Calculated properties

With optB88-vdW//rev-vdW-DF2, we obtain for the reaction Hf(cyclo[CCHCHCHCH])* → Hf* + cyclo[CCHCHCHCH]* on Hf/N-terminated HfN(100) (remark: the same calculation in rev-vdW-DF2 missed its lab check; the program warned about an electronic state; DFT didn't follow the whole path) an activation barrier relative to the adsorbed reactant of 1.86 eV.
Calculations on the reaction WOI3* → WI3* + O* on Si-terminated tetragonal WSi2(112) with r2SCAN+rVV10//rev-vdW-DF2 (remark: the same calculation in rev-vdW-DF2 missed its lab check; the surface itself rearranges; the saddle has no imaginary mode on a rigid slab) yield an activation barrier relative to the adsorbed reactant of 0.22 eV.
Calculations on the elementary step star-C4(ads) → CCC(ads) + C(ads) on Mo(110) (star-C4: three bare carbon atoms around a fourth) with r2SCAN+rVV10//rev-vdW-DF2 (remark: the same calculation in rev-vdW-DF2 missed its lab check) yield an activation barrier relative to the adsorbed reactant of 0.27 eV.
With r2SCAN+rVV10//rev-vdW-DF2, we obtain for detachment of the CCHCHCHCH ring from Rh(cyclo[CCHCHCHCH])(C2H4)2* on Rh(111), with the ring and Rh(C2H4)2 both remaining adsorbed (remark: the same calculation in rev-vdW-DF2 missed its lab check; the saddle has no imaginary mode on a rigid slab; the slab's lower magnetic state isn't used) an activation barrier relative to the adsorbed reactant of 0.61 eV.
With RPBE//rev-vdW-DF2, we obtain for the splitting of SiClOCH3* into CH3O* and SiCl* on the NbSi2(10-12) surface with silicon as the outermost layer (remark: the barrier may be too low, as DFT didn't follow the whole path) an activation barrier relative to the adsorbed reactant of 0.20 eV.
Calculations on the reaction Ru(CH2CHCH2)(cod)* → Ru(CH2CHCH2)* + cod* on Ru(0001) (cod: 1,5-cyclooctadiene) with optB88-vdW//rev-vdW-DF2 (remark: the same calculation in rev-vdW-DF2 missed its lab check; only an estimate, as no saddle converged) yield an activation barrier relative to the adsorbed reactant of 1.25 eV.
With RPBE//rev-vdW-DF2, we obtain for the surface reaction Ti(NH2)Br3_ads → Ti(NH)Br3_ads + H_ads on TiN(100), N/Ti termination an activation barrier relative to the adsorbed reactant of 1.42 eV.
With optB88-vdW//rev-vdW-DF2, we obtain for the reaction CH3CNCH2* → CH2CNCH2* + H* on Ni/Si-terminated NiSi(111) (remark: the same calculation in rev-vdW-DF2 missed its lab check) an activation barrier relative to the adsorbed reactant of 1.17 eV.
With rev-vdW-DF2, we obtain for the elementary step *MoF4 → *MoF3 + *F on tetragonal-phase MoSi2(110) with mixed Mo/Si termination (remark: this method missed its lab check) an activation barrier relative to the adsorbed reactant of 0.84 eV.
Calculations on CH3CHOH(a) → CH2CHOH(a) + H(a) on the Cu(111) facet with RPBE//rev-vdW-DF2 yield an activation barrier relative to the adsorbed reactant of 0.69 eV.
With optB88-vdW//rev-vdW-DF2, we obtain for the reaction Ni(Me-amd)* → Ni(CH3NC(CH2)NCH3)* + H* on Si-terminated NiSi2(111) (Me-amd: N,N'-dimethylacetamidinate) (remark: the same calculation in rev-vdW-DF2 missed its lab check) an activation barrier relative to the adsorbed reactant of 1.49 eV.
Calculations on the reaction SiCl3* → SiCl2* + Cl* on Si-terminated IrSi(011) (axes b < a < c) with optB88-vdW//rev-vdW-DF2 (remark: the same calculation in rev-vdW-DF2 missed its lab check) yield an activation barrier relative to the adsorbed reactant of 0.02 eV.
With r2SCAN+rVV10//rev-vdW-DF2, we obtain for CH3CH2CH2CH3(a) → CH3CH2CH2CH2(a) + H(a) on the Ir(111) facet (remark: the same calculation in rev-vdW-DF2 missed its lab check) an activation barrier relative to the adsorbed reactant of 0.53 eV and an E_a,app (from the gas-phase reactant) of -0.17 eV.
With r2SCAN+rVV10//rev-vdW-DF2, we obtain for the reaction MoO2I2* → MoO2I* + I* on Si-terminated Mo3Si(110) (remark: the same calculation in rev-vdW-DF2 missed its lab check; it probably has a faster way to split) an activation barrier relative to the adsorbed reactant of 0.61 eV and an E_a,app (from the gas-phase reactant) of -3.59 eV.
With r2SCAN+rVV10//rev-vdW-DF2, we obtain for CH3CH2CH3_ads → CH3CHCH3_ads + H_ads on silicon-terminated TiSi2(111) with the C54 structure (remark: the same calculation in rev-vdW-DF2 missed its lab check) an activation barrier relative to the adsorbed reactant of 1.50 eV and an E_a,app (from the gas-phase reactant) of 1.20 eV.
Calculations on the surface reaction CH2OH_ads → HCHO_ads + H_ads on NiAl(110), Al/Ni termination with RPBE//rev-vdW-DF2 yield an activation barrier relative to the adsorbed reactant of 0.61 eV.